freestanding (001)-oriented monoclinic ZrO2 (P21/c) thin film with a thickness of 2 cation layers, equilibrium in-plane lattice, per-area values based on the as-cut area, adsorbate-free | LDA on r2SCAN+rVV10 geometries (remark: not checked against measurements; the film left that phase as it relaxed, and what it became depends on the search) | surface excess energy per unit area relative to the parent crystal, averaged over both sides 0.984 J/m^2 | energy difference E − Em (m: bulk monoclinic P21/c phase) 824.1 meV per cation | absolute vacuum-level difference between the two surfaces 0.00 eV
slab model of the orthorhombic Pca21 HfO2 (001) surface (free-standing, 6 cation layers), polar axis ∥ c, NH3 coverage of 1 per 26 Å² cell on each face, face signs from as-cut P | LDA on r2SCAN+rVV10 geometries (remark: not checked against measurements; the film left that phase as it relaxed, and what it became depends on the search) | surface excess energy per unit area relative to the parent crystal and gaseous NH3 at 0 K, averaged over both sides 0.769 J/m^2 | ΔE vs. bulk m-phase (P21/c) and free NH3 at 0 K 258.1 meV per cation
slab model of the orthorhombic Pca21 Hf0.5Zr0.5O2 (001) surface (free-standing, 6 cation layers), polar axis c, Hf and Zr in alternate planes, with 2 × (O added as a peroxide) on each face per 26 Å² cell, faces named by its polarization as cut | r2SCAN on r2SCAN+rVV10 geometries (remark: not checked against measurements; the film left that phase as it relaxed, and what it became depends on the search) | surface excess energy per unit area relative to the parent crystal and gaseous O2 at 0 K, averaged over both sides 2.016 J/m^2 | ΔE vs. bulk m-phase (P21/c) and free O2 at 0 K 610.0 meV per cation | vacuum level on the side the polarization points toward minus that on the opposite side -1.07 eV
a free-standing (0001) film of 7 cation layers cut from wurtzite (P63mc) GaN, bare | PBEsol on r2SCAN+rVV10 geometries (remark: not checked against measurements; unsure, as the film's gap is nearly or fully closed in r2SCAN+rVV10; includes the effect of the field from its faces' net charge) | surface excess energy per unit area relative to the parent crystal, averaged over both sides 3.110 J/m^2 | E − E_bulk(wurtzite, P63mc) 487.1 meV per cation